First-principles data

Al-substituting Zr at the [001] symmetric tilt Σ5 (210) grain boundary in CsCl-type NiAl, substitutional at an Al site 3.5 Å from the GB plane, one solute per 0.73 nm² by r2SCAN (remark: not checked against measurements) -> segregation energy from substitutional solution in the NiAl bulk (negative when the solute is bound) 0.11 eV